We ran MACE-MPA-0 (machine-learned potential) on L12 TiPd₃ ([111] axis strained by -3.6%, remaining dimensions unchanged) and found that its elastic strain energy is 23.62 meV atom⁻¹ and its uniaxial stress (tension positive) is -14.61 GPa.